Computed values

Formula; Symmetry; Case; Theory; Minimum Mo–P interatomic distance in charge state +3 [angstrom]; Minimum Mo–Al interatomic distance in charge state +2 [angstrom]; Minimum Mo–Al interatomic distance in charge state +1 [angstrom]; Minimum Mo–Al interatomic distance in charge state 0 [angstrom]
ordered In0.25Al0.75P; P-43m, cubic; point defect Mo_i, alloy with an ordered atomic arrangement; DD-RSH-CAM; 2.64; 2.56; 2.53; 2.52